Calculated properties

compound  space group  case  method  remark  result  expt.
Ba₄Sr₂Ca₃  C2/m, #12  (100) facet, 9.4 Å film  LDA  -  vacuum work function 2.51 eV  -
trinickel silicide (Ni₃Si)  Pm3̄m, #221  Li dopant on a Ni site (Li_Ni), 1 in 24  HSEsol  -  electronic DOS in a window of about ±0.4 eV centered on the Fermi energy 0.256 states/eV per atom  -
Ba₂Pd₂LiAgZn₂  Pm, #6  -  AM05  -  mean atomic volume 23.9 A^3/atom  -
Sc₂RuSn  -  (110) thin film, about 9 Å thick (on the ordered crystal's own axes)  GGA-PBEsol  -  length of lattice vector a 4.534 Å; b lattice parameter 7.436 Å; average distance from each atom to its closest neighbor 2.777 Å; distance between the outermost atomic planes 7.080 Å  -
InNiO₃  Pnma, #62  (100) facet, 10.6 Å film  GGA-PBEsol  doubtful: two programs disagree under PBEsol  largest local spin magnetic moment μ_spin 0.597 Bohr magnetons  -
Ag₉Ga₂Sn₁₆  I4mm, #107  middle pair  HSE06  doubtful: it includes the strain energy of another functional's geometry  pair interaction energy (negative = attractive) -0.089 eV  -
SnGe₆  R3̄m, #166  neutral vacant Ge site (Va_Ge) (site 5 of 6), 42-atom cell  LDA  -  electronic DOS in a window of about ±0.4 eV centered on the Fermi energy 0.177 states/eV per atom  -
L10 VIr  -  Zn dopant on an Ir site (Zn_Ir), 1 in 16  HSE12s  doubtful: the cells may differ in a second way, such as a distortion that only some of them made, so their differences needn't come from the stated change  electronic DOS in a window of about ±0.4 eV centered on the Fermi energy 0.520 states/eV per atom  -
LaVN₂  P3₁, #144  O dopant on a N site (O_N), 1 in 18  LDA  doubtful: it includes the strain energy of another functional's geometry  energy of substitution -1.85 eV  -
HfZr3S7Se  P3m1  -  PBE0-1/3  -  calculated largest spacing between adjacent energy levels near the Fermi level 2.472 eV; calculated energy of the lowest unoccupied state relative to the highest occupied state 2.472 eV  -
Zr₃PtPd₂Zn₃  P6̄2m, #189  (101̄0) facet, 18.5 Å film  LDA  -  electronic DOS in a window of about ±0.2 eV centered on the Fermi energy 0.787 states/eV per atom  -
bct Sn  I4/mmm  (101) surface, 12.8 Å film  r²SCAN  -  vacuum work function 4.14 eV  Sn (I41/amd): work function = 4.39 eV (mean of literature values)